First-principles data

MgZnO2 in space group Pmc2₁ with 3.12% Ce substitution on the Mg sublattice, 6.6×10²⁰ cm⁻³ (chemically ordered alloy, periodic neutral impurities, r2SCAN lattice of the undoped host, spin-orbit coupling neglected) was studied in DFT (r2SCAN) (remark: not checked against measurements), where its mean energy of the majority-spin Ce d level in the conduction band (above the valence band edge) equals 6.04 eV, its bottom of the majority-spin Ce d level in the conduction band (above the valence band edge) equals 5.96 eV, its top of the majority-spin Ce d level in the conduction band (above the valence band edge) equals 6.12 eV, its filling of the majority-spin Ce d level in the conduction band equals 0.0 % and its share on Ce of the majority-spin Ce d level in the conduction band equals 49 %.